DFT results

| Compound | Space group | Case | Theory | Remark | Result |
|---|---|---|---|---|---|
| aqueous half-reaction [Cu(NO3)2(H2O)4] + e⁻ ⇌ [Cu(NO3)2(H2O)2]⁻ + 2 H2O | - | ligand, in any protonation state: nitrate | r2SCAN-D4/SMD//B3LYP-D4 with 12 explicit outer waters | the method's mean absolute error on like measurements is 0.30 V | standard electrode potential vs SHE -0.01 V |
| an adlayer of N(CH3)2 on Al-terminated Al3Ta(110) | - | 1.4 nm² cell | RPBE//rev-vdW-DF2 | not checked against measurements; lies above a mixture of thinner and denser layers in rev-vdW-DF2 | Ē_f per adsorbate (θ = 5.0 nm⁻², zero of energy: CH4(g), NH3(g), H2(g)) 2.44 eV |
| V_N near the interfaces of Si3N4 on polar-terminated Al0.25Ga0.75N | - | amorphous Si3N4 on Al0.25Ga0.75N(000-1) (N face), interface no. 2, 2.3 Å from the interface into the Si3N4, site with 3 Si nearest neighbours | DFT-HSE06 | one site in one model; a metastable level; a nearby site is lower; a lower state of another sort isn't counted; the defect moves or rebonds away from this site; not converged with the cell's size; this method missed its lab check | thermodynamic charge transition level ε(0/-1) referenced to the Al0.25Ga0.75N valence band maximum 2.33 eV; distance below the Al0.25Ga0.75N CBM of the Fermi level at which charge states 0 and -1 have equal formation energy 1.39 eV; ε(0/-1) − E_VBM, a-Si3N4 1.75 eV; trap depth below the conduction band of amorphous Si3N4, 0/-1 transition 2.69 eV |
| gas-phase dissociation TeCl(NEtMe) → Te(NEtMe) + Cl | - | - | r2SCAN-D4//ωB97X-D3(BJ) | not checked against measurements | bond cleavage energy at 0 K 2.73 eV |
| N_O in the Ru(0001)/a-Al2O3/Ru(0001) stack | - | at interface 1, 1.4 Å away from the last atomic plane of the electrode, bonded to 2×Al and 1×Ru, 10.5×10¹³ cm⁻² | DFT-r2SCAN | one site in one model; the defect moves or rebonds away from this site; only its sign was checked against measurements | ΔSBH for electrons (positive = increase in effective work function) -0.20 eV |
| amorphous InGaZnO4 | - | O atom (bonded to 1 In, 1 Ga and 1 Zn; 2.93 Å from the defect) at interstitial H (charge -1; as H on metal; nearest metals In at 1.9 Å, In at 2.0 Å, Zn at 3.3 Å, Zn at 3.3 Å and Ga at 3.3 Å) | DFT-r2SCAN | not checked against measurements; a learned potential made the glass; usually not the lowest form at this charge; without the cell's charged background, about 0.2 eV higher per unit of positive charge; with the core hole its sign may differ | initial-state O 1s core-level binding energy shift relative to the O average in the defect-free film -0.11 eV; defect-induced initial-state shift in the O 1s binding energy of the same atom -0.15 eV |
| cubic scandia | Ia-3 | substitutional As impurity at the Sc site, Wyckoff site 8a, coordination number 6 with O ligands, mean distance 2.12 Å, each chemical potential equal to the energy per atom of the pure element | DFT-HSE06 | a hybrid suits this metal reservoir poorly; not checked against measurements | formation energy for E_F in the middle of the band gap 7.47 eV; preferred defect charge q with the electron chemical potential at mid-gap 2 e; formation energy (charge +2, Fermi level at VBM) 1.75 eV; formation energy (charge 0, Fermi level at VBM) 7.77 eV |
| GaAs | F-43m | ordered alloy with Mg on 1 of 8 Ga sites, neutral Ga7MgAs8 cell of symmetry F-43m, in tension along [111], other stresses relaxed | DFT-PBEsol | - | true axial stress σ_t under 15% tensile strain 10.8 GPa; true axial stress σ_t under 15.6% tensile strain 10.8 GPa; true axial stress σ_t under 15.9% tensile strain 10.8 GPa; true axial stress σ_t under 16.2% tensile strain 10.4 GPa; true axial stress σ_t under 17.5% tensile strain 7.73 GPa |
| clean Si0.25Ge0.75(001)-2×1 | - | band of the Si-Si stretch of SiH2 bonded to two Si (mixed with the Si-Si stretch of SiH3 bonded to Si; motion of the slab's own bonds; one mode per cell) at the reacting site after the step Si2H6(g) → Si2H5* + H* (at the two atoms of one dimer (bare Si and bare Si)), cell covering 2.5 square nanometres | r2SCAN+rVV10 | the product may have lower forms | ν̃_harm 471 cm⁻¹; harmonic wavenumber with deuterium substituted for hydrogen 424 cm⁻¹ |
| initially clean Cu(110) after adsorption of 1.4 S atoms per nm² | - | simulation cell with a 0.72 nm² cross-section parallel to the surface | r2SCAN+rVV10 | from a provisional projection | mean S-Cu ICOHP for added S bonded to 5 Cu -1.51 eV; average S–Cu ICOBI of added S atoms coordinated to 5 Cu 0.22 |
| initially clean monoclinic ZrO2(-111) with 5.3 O per nm² each replaced by 2 Br | - | reaction O(surface) + Br2(g) → 2 Br(surface) + 1/2 O2(g), simulation cell with a 1.33 nm² cross-section parallel to the surface | RPBE//r2SCAN+rVV10 | not checked against measurements; a rebuilt layer, which a real surface needn't reach | ΔE_r averaged over coverage from 0 to this value 1.22 eV |
| dissociation of adsorbed AlH(CH3CH(CH3)O) into adsorbed AlH and adsorbed CH3CH(CH3)O on Al-terminated Al3Ti(110) | - | - | harmonic transition-state theory on optB88-vdW//rev-vdW-DF2 | the same calculation in rev-vdW-DF2 missed its lab check on barriers; the saddle has no imaginary mode on a rigid slab | log10 of the forward rate constant in s⁻¹ at 200 °C 6.9; log10 of the forward rate constant in s⁻¹ at 300 °C 7.9; log10 of the forward rate constant in s⁻¹ at 400 °C 8.6; log10 k_b (s⁻¹ per site, unit coverages) at 300 °C 11.3 |
| dissociation of Al(Me-amd)Cl* into AlCl* and Me-amd* on Al/Rh-terminated RhAl(110) | - | Me-amd: N,N'-dimethylacetamidinate | rev-vdW-DF2 | - | breaking Al-N bond distance at the TS 2.77 Å; magnitude of the TS imaginary frequency with the slab atoms held fixed 70 cm⁻¹; total net Bader charge of the adsorbed species in the TS geometry 0.04 e; E_ZPE(TS) − E_ZPE(IS) -0.01 eV |
| BPSG (Si28B6P4O75 model, Si:B:P = 14:3:2) | - | reaction P=O + HF → P(F)-OH of one molecule with one P=O bond, at one 1.46 Å bond picked for a low transition state and for a low product, with the attacked P bonded to 4 O, and the double bond's O to 1 P | r2SCAN+rVV10 | not checked against measurements; the glass is a bond-switching model | energy of the unreacted molecule adjacent to the bond vs. the isolated molecule and guest-free glass -0.56 eV |
| neodymium-doped ZrO2 in the polar Pca2_1 phase, Nd on 6.25% of cation sites with compensating V_O on 1.56% of O sites | - | unstressed, one Zr30Nd2O63 SQS, uniform polarization inversion, SA-type oxygen displacement across the cation planes, Pbcm structure on the path | r2SCAN+rVV10 | - | mean anion displacement relative to the cations 0.710 Å; path-averaged effective charge of an anion -2.02 e |
| second transition state in the aqueous cleavage of the Si-C bond of Si(OH)3-CH2SiH3 (a cluster model of SiC or SiCO) by F⁻ | - | 3 further explicit waters, etchant at 1 mol/L, associative path; at this point: Si-C breaks and H transfer | B3LYP-D4/C-PCM | - | Si-C bond distance (bond to the leaving group) 2.790 Å; magnitude of the imaginary wavenumber 291 cm⁻¹ |
| wurtzite Ga0.75Sc0.25N doped with O (12.5% of anion sites), charge-compensated by cation vacancies (4.17% of cation sites) | - | no applied stress, one SQS realization with cell contents Ga34Sc12N42O6, uniformly poled (one domain) | r2SCAN+rVV10 | - | clamped-ion term e33^(0) -0.77 C/m2; e33 (internal-strain contribution) 2.28 C/m2; unrelaxed-ion elastic constant C33 366 GPa |
| Ga-doped 4H-SiC (P6₃mc, 1.0×10²¹ cm⁻³, 2.08% of C sites substituted) | - | neutral dopant in a periodic supercell, hexagonal site with 4 Si neighbors, undoped r2SCAN lattice parameters, 3m site symmetry, without SOC | DFT-r2SCAN | not checked against measurements; another form is close in energy, and other methods may prefer it; the valence band edge is ill-defined | calculated mean energy of the lowest minority-spin impurity band in the gap (above the valence band edge) 0.70 eV; calculated bottom of the lowest minority-spin impurity band in the gap (above the valence band edge) 0.68 eV; calculated top of the lowest minority-spin impurity band in the gap (above the valence band edge) 0.72 eV; electron occupation of the lowest spin-down (minority) impurity band in the gap 100 %; share on Ga of the lowest minority-spin impurity band in the gap 30 %; share of the lowest minority-spin intragap impurity band carried by the host atoms adjacent to the Ga dopant 25 % |
| Ir_3 cluster on the clean AlN(10-10) surface | - | without surface reaction | DFT-PBEsol | the same calculation in r2SCAN+rVV10 missed its lab check | energy of the heaped or upright form less the flat-lying form 1.51 eV |
| the reaction H2* → 2 H* on Ru(10-15) precovered with 5.9 C2H5 per nm² | - | 1.35 nm² cell | r2SCAN+rVV10//rev-vdW-DF2 | the same calculation in rev-vdW-DF2 missed its lab check on clean surfaces' barriers; the barrier may be too high, as the path starts above the reactants' lowest state; counts from the reactant's rearranged layer; the top may be too high, as its layer is in a higher form than the reactant's; the search may have missed a lower arrangement of the layer | transition-state level on the energy profile, with the gas-phase reactant as zero 0.21 eV; change in transition-state energy from the clean surface, with both energies relative to the gas 0.90 eV |
| Al (aluminum) | Fm-3m | sheared along [11-2] on (111) with all other stress components relaxed to a constant 2 GPa hydrostatic tension, stress and strain in excess of their hydrostatic values | RPBE | not checked against measurements; in r2SCAN an instability sets in before the peak | theoretical shear strength at the first true-stress peak 2.67 GPa; critical engineering shear strain at the stress peak 19.8 % |
| amorphous SiO2 surface bearing 4.1 OH groups per nm² | - | reaction O-H* + AlMe2(OiPr) → O-AlMe(OiPr)* + CH4 (AlMe2(OiPr) = isopropoxodimethylaluminium), cell footprint 1.45 nm² | rev-vdW-DF2//r2SCAN+rVV10 | not checked against measurements; one patch of a glass that a learned potential made; the slab has a lower form | ΔE, separated reactants → separated products -2.94 eV |
| Si (silicon) | - | defect pair of substitutional Al and Co at an interstitial site, charge 0, spin 1, about C3v symmetry, nucleus: Co with 1 Al at 2.42 Å and 9 Si at 2.47 to 2.77 Å, part of the defect and with the most spin | DD-PBE0 on HSE06 geometries | transition-metal guests' couplings missed their lab check; the orbital term is left out, and may be large | isotropic hyperfine coupling constant of ⁵⁹Co -113 MHz; axial part (A_∥ − A_iso)/2 of the ⁵⁹Co hyperfine coupling 9.59 MHz |
| wurtzite-type ZnO | - | at zero stress | r2SCAN+rVV10 | - | lattice parameter a 3.225 Å; unit-cell edge c 5.197 Å |
| gaseous RhClBr2 | - | name: dibromochlororhodium | binary-encounter-Bethe (BEB) theory on Hartree-Fock orbitals with an ωB97M-V threshold | not checked against measurements; Hartree-Fock's electronic state may differ from DFT's; a ground state's spin is unsure | total electron ionization cross section at 10 eV 0.0276 Å²; total electron ionization cross section at 12 eV 0.507 Å²; total electron ionization cross section at 15 eV 2.51 Å²; total electron ionization cross section at 20 eV 6.20 Å²; total electron ionization cross section at 30 eV 10.9 Å²; total electron ionization cross section at 50 eV 14.5 Å² |
| dissociation step *COH → *OH + *C on the (211) facet of Rh | - | - | harmonic transition-state theory on RPBE//rev-vdW-DF2 | - | log10 of the forward rate constant in s⁻¹ at 200 °C 0.8; log10 of the forward rate constant in s⁻¹ at 300 °C 2.8; log10 of the forward rate constant in s⁻¹ at 400 °C 4.3; log10 k_b (s⁻¹ per site, unit coverages) at 300 °C 0.0 |
| [In(C4H4O6)(OH)(H2O)2] in aqueous solution | - | distorted octahedral, singlet, ligand bound by 1 alcohol OH and 2 carboxyl O, protonated at alcohol O and coordinated alcohol O; ligand, in any protonation state: L-tartrate | ωB97M-V/SMD//B3LYP-D4 with no outer waters | - | E_HOMO -10.077 eV; LUMO level (possibly a diffuse orbital) 0.237 eV; solvation energy from a continuum solvent model -283.6 kJ/mol; dipole moment μ 22.86 D |
| gas-phase dissociative electron attachment e⁻ + InMe(OEt) → In(OEt)⁻ + CH3 | - | - | ωB97M-V//ωB97X-D3(BJ) | not checked against measurements | 0 K thermochemical threshold energy 0.51 eV |
| alpha-aluminum oxide | R-3c | defect pair of a substitutional C impurity at the Al site and a substitutional C impurity at the O site, charge -1, C1 symmetry, local vibrational mode: the 3rd highest of 3 | RPBE at r2SCAN's lattice | its lab check passed, but had no case like this; may lie within the host's longitudinal optical band | ν_harm 905 cm⁻¹ |
| HfO2 on In-terminated InAs(001) | - | As atom (bonded to 4 In at 2.63 to 2.65 Å; 8.2 Å into the InAs from the interface) in a stack | DFT-HSE06 | one small model of the interface | ground-state As partial charge from intrinsic atomic orbitals -0.26 e |
| an N vacancy near the interface of Si3N4 on the polar faces of GaN | - | 6.0 Å into the GaN from interface 2, the N face, (000-1), of GaN against Si3N4, at a site bonded to 4 Ga | DFT-HSE06 | one site in one model; this method missed its lab check | isotropic 69Ga hyperfine parameter at the most spin-polarized atom in charge state 0 843.1 MHz |
| SiBr2 surface species on a NbSi2(10-12) slab with silicon termination | - | - | RPBE//rev-vdW-DF2 | the same calculation in rev-vdW-DF2 missed its lab check | adsorption energy, with more negative values meaning stronger binding -1.28 eV; reaction energy to form it from the gases HBr, SiH4 and H2 -1.42 eV |